Computed values

At the r²SCAN level, cubic niobium metal (space group Im-3m) ((001)[100] shear loading, all other σ_ij = 0) shows a separation of the neighboring niobium atoms pulled apart most when sheared to 0% strain of 2.861 Å, a separation of the neighboring niobium atoms pulled apart most when sheared to 1.4% strain of 2.874 Å and a separation of the neighboring niobium atoms pulled apart most when sheared to 3.5% strain of 2.895 Å.